Simulation summary

wurtzite-phase Ga0.67Sc0.33N (0001) layer between two grounded C-terminated TiC (111) contacts, 8 cation planes thick, ordered alloy with zigzag chains of the rarer cation, rock-salt TiC strained to fit the film, single domain, at the interface that the polarization points toward by r²SCAN+rVV10 (remark: not checked against measurements; the electrode is strained by up to 6.3%; an electrode reconstructed; an interface reacted) => 2D density of Ga(film)···C(electrode) close contacts 7.0 per nm², shortest contact distance between film Ga and electrode C atoms 2.02 Å, average Ga–C contact length (Ga in the film, C in the electrode) 2.04 Å, 2D density of Sc(film)···C(electrode) close contacts 7.0 per nm², shortest contact distance between film Sc and electrode C atoms 2.51 Å, average Sc–C contact length (Sc in the film, C in the electrode) 2.52 Å